First-principles data

[r2SCAN+rVV10] C14H8N4S2 (P21/c, no. 14): ΔHf = 0.10 eV/atom